* gas-phase insertion pathway from SiH2Cl2 + SiCl2 to SiHCl2SiHCl2: ωB97M-V//ωB97X-D3(BJ) (remark: this method missed its lab check on activation energies) ΔH‡(298 K) relative to separated reactants on the singlet surface 78.4 kJ mol⁻¹
* the gas-phase reaction Al(CH3CH(CH2)CH3)2(Me-amd) → Al(CH3NC(CH2)NCH3)(CH3CH(CH2)CH3) + CH3CH(CH3)CH3, Me-amd: N,N'-dimethylacetamidinate: CCSD(T)//PBE0-D3(BJ) (remark: the same calculation in ωB97M-V missed its lab check on main-group barriers) transition-state enthalpy relative to reactants at 298 K, one step 249.9 kJ mol⁻¹
* gas-phase oxidative addition of CH4 to Rh(acac) giving RhH(acac)(CH3), acac: acetylacetonate: PBE0-D3(BJ)//ωB97X-D3(BJ) (remark: the same calculation in ωB97M-V missed its lab check on activation energies; a ground state's spin is unsure) ΔH‡(298 K) relative to separated reactants on the singlet surface -25.6 kJ mol⁻¹
* the gas-phase ligand exchange BCl3 + Zn(C2H5)2 → BCl2CH2CH3 + Zn(C2H5)Cl: PW6B95-D3(BJ)//ωB97X-D3(BJ) (remark: not checked against measurements) ΔH‡(298 K) relative to separated reactants on the singlet surface 10.5 kJ mol⁻¹
* gas-phase ligand exchange WH2Cp2 + AlCl3 → WHCp2Cl + AlHCl2: r2SCAN-D4//ωB97X-D3(BJ) (remark: not checked against measurements; the saddle lies below the separated products) ΔH‡(298 K) relative to separated reactants on the singlet surface 33.7 kJ mol⁻¹
* gas-phase abstraction Ru(EtCp)(dmpd) + CH3 → Ru(cyclo[C(CHCH3)CHCHCHCH])(dmpd) + CH4, dmpd: 2,4-dimethylpentadienyl: PW6B95-D3(BJ)//ωB97X-D3(BJ) (remark: the same calculation in ωB97M-V missed its lab check on activation energies) enthalpy of the doublet transition state relative to the separated reactants at 298 K 26.8 kJ mol⁻¹
* gas-phase reaction Ru(CH2CHCH2)2(cod) → RuH(CH2CHCH2)(cod) + CH2CCH2, cod: 1,5-cyclooctadiene: ωB97M(2)//ωB97M-V (remark: the same calculation in ωB97M-V missed its lab check on main-group barriers; the saddle lies below the separated products; a bond opens before this saddle, over an unknown barrier) transition-state enthalpy relative to reactants at 298 K, one step 147.5 kJ mol⁻¹
* gas-phase reaction Si3H8 + NH3 → SiH2(SiH3)(NH2) + SiH4: ωB97M-V//PBE0-D3(BJ) (remark: not checked against measurements; the barrier from the reactants' complex may be much higher) enthalpy of activation, ΔH‡, at T = 298 K for a single step, with separated reactants as the zero of enthalpy 147.8 kJ mol⁻¹, single-step activation free energy from separated reactants at 298 K and 1 bar 191 kJ mol⁻¹, single-step activation free energy from separated reactants at 500 K and 1 bar 220 kJ mol⁻¹, single-step activation free energy from separated reactants at 700 K and 1 bar 249 kJ mol⁻¹